First-principles data

| formula | system | method | remark | result |
|---|---|---|---|---|
| amorphous ZrSiO4 network | one He atom, at one supercell's bottleneck, ringed by 2 Zr, 4 Si and 6 O atoms and centred 1.8 Å from the nearest atom of the empty host, with a closest He–O contact of 2.10 Å | r2SCAN on r2SCAN+rVV10 geometries | the same calculation in r2SCAN+rVV10 missed its lab check on average over such films; a learned potential made the glass | barrier to permeation (highest point of the easiest path through the glass, relative to the free gas) 1.08 eV; barrier to diffusion (highest point of the easiest path through the glass, relative to the lowest site) 0.99 eV |
| a-Si3N4 surface bearing 4.3 NH2 groups and 4.3 NH groups per nm² | tricarbonyl(trimethylenemethane)ruthenium adsorbed on a full inhibitor layer of dichlorodimethylsilane (bound by SiMe2Cl2 + H* → SiC2H6Cl* + HCl; 2.6 per nm²), 1.16 nm² surface unit cell | r2SCAN+rVV10 | one patch of a glass that a learned potential made; the slab has a lower form | shortest distance from the molecule's H to an inhibitor's Cl 2.72 Å; height of the precursor's Ru above the undisturbed layer's top heavy atom 2.4 Å; net Bader charge of the adsorbed molecule -0.01 e |
| Mo(110)-(2×1) with 0.5 ML of O in threefold hollow sites | F atom (in F4Mo; bonded to Mo; one of 3 alike) of reacted MoF6 (split into F4Mo (on Mo and O) and 2 × F (on Mo)), 0.89 nm⁻² coverage | r2SCAN ΔSCF on r2SCAN+rVV10 geometries | not checked against measurements; other products may be lower | core-level F 1s binding-energy shift (relative to F bonded to Mo in gaseous MoF6, after adding the adsorbate-free surface's work function) -4.33 eV; initial-state part of the F 1s shift (relative to F bonded to Mo in gaseous MoF6, after adding the adsorbate-free surface's work function) -1.76 eV; final-state (screening) part of the F 1s shift (relative to F bonded to Mo in gaseous MoF6, after adding the adsorbate-free surface's work function) -2.57 eV |
| cobalt–hafnium neutral-atom pair in isolation | most stable electronic state found | scalar-relativistic r2SCAN | - | highest occupied orbital energy (0.3 Å apart) -5.12 eV; highest occupied orbital energy (0.35 Å apart) -6.60 eV; highest occupied orbital energy (0.4 Å apart) -5.49 eV; highest occupied orbital energy (0.45 Å apart) -4.88 eV; highest occupied orbital energy (0.5 Å apart) -4.47 eV; highest occupied orbital energy (0.6 Å apart) -3.72 eV |